Q: What does MACE-MPA-0 (machine-learned potential) give for monoclinic ZnGeO₃ (zinc metagermanate) (space group C2/m)?
A: The average volume per atom is 11.1 Å³ per atom.